First-principles data

LiAlGe₂N₄ [Pc] by r²SCAN => bulk modulus 163 GPa
K₃TaTe₄ [Pmn2₁], species: Te by r²SCAN+rVV10 => energy to give off solid Te 0.85 eV per Te atom, mass that the first step gives off as Te 39.4 %
Ba4Mn3Hf(PO4)8 [C2/m] by r²SCAN+U => bulk modulus 72 GPa
cesium orthotitanate (Cs₄TiO₄) [P2₁/c], oxygen self-interstitial (Oᵢ) by r²SCAN => binding energy of one added O atom 0.12 eV, volume that one added O atom takes up 10.7 Å³, change of the cell's net moment with one O atom added 0.00 μB